First-principles data

LaMg2 (space group P6/mmm)
functional: r2SCAN
mean Bader basin volume (La): 32.3 Å³
mean Bader basin volume (Mg): 26.5 Å³